Gd2Ir2Be in Immm was studied in DFT-r2SCAN, where its bandgap calculated with spin–orbit coupling (SOC) equals 0.00 eV.
CrMnSi2 in P21 was studied in DFT-r2SCAN, where its formation enthalpy equals -0.26 eV/atom.
Within DFT-r2SCAN, PtMnTi2Sb2 in R3m is found to have a volume of 19.2 A^3/atom.
NiRu2Pt in Pmma was studied in DFT-HSE06, where its theoretical E_gap equals 0.00 eV.
Within DFT-r2SCAN, MgNd2Ge2 in P4/mbm is found to have an average interband ε₂ between 800 and 2500 nm of 16.
Within r²SCAN+rVV10, URb4S5 in I4/m is found to have an E_hull of 44 meV/atom, a cohesive energy E_c of 3.93 eV/atom, a volumetric mass density of 3.21 g cm⁻³ and an energy of formation including the spin-orbit interaction of -1.476 eV/atom.
Zn3CuIr in C2/m was studied in DFT-r2SCAN, where its bandgap calculated with spin–orbit coupling (SOC) equals 0.00 eV.
Within DFT-r2SCAN, PtIrMo2 in Pmm2 is found to have a shortest Mo–Ir distance of 2.73 Å and a shortest Mo–Pt distance of 2.73 Å.